[LAK on r²SCAN geometries] a-InGaZnO4 at a low density of 4.75 g/cm³, O atom (bonded to 2 In and 1 Ga; 2.94 Å from the defect) at an O vacancy holding two H (charge +2; as one H on metal and a hydroxyl; the missing O was bonded to 1 In, 1 Ga and 1 Zn; nearest metals Ga at 1.8 Å, In at 2.1 Å, Zn at 2.6 Å, Ga at 3.1 Å and Zn at 3.8 Å) (remark: such values missed their lab check; a learned potential made the glass): ¹⁷O quadrupole coupling constant (C_Q) = 4.97 MHz